First-principles data

We ran PET-OMat-S (machine-learned potential) on AgCuAl2 (Fm-3m, no. 225) and found that its cell volume per atom is 15.0 Å³ per atom.

When TiMoGe4 (P4/mmm, no. 123) is calculated with WC, the cell volume per atom is 15.3 Å³ per atom.